DFT results

According to DD-PBE0 on HSE06 geometries, the N(O)-N(O) complex in monoclinic ZrO2 (charge -1, spin 1/2, on the O site with 4 Zr at a mean 2.21 Å and the O site with 4 Zr at a mean 2.21 Å, about Ci symmetry, nucleus: Zr with 5 O at 2.07 to 2.30 Å and 2 N at 2.12 to 2.26 Å, 2.12 Å from the atom with the most spin, mean of 2 alike) (remark: this charge is never the stable one; the isotropic part is numerically unsure by about 3 MHz; the isotropic part lacks core polarization) has an isotropic hyperfine parameter a for zirconium-91 of 10.8 MHz.
According to DD-PBE0 on HSE06 geometries, Ta on Hf's site next to interstitial H in HfZrO4 [Pc] (polar orthorhombic phase, Hf and Zr in alternate (001) planes, charge -1, spin 1/2, about C1 symmetry, nucleus: Zr with 7 O at 2.03 to 2.27 Å, 3.42 Å from the atom with the most spin) (remark: hardly checked against measurements for such a metal; the isotropic part is numerically unsure by about 3 MHz; the isotropic part lacks core polarization) has an isotropic hyperfine parameter a for zirconium-91 of -10.2 MHz.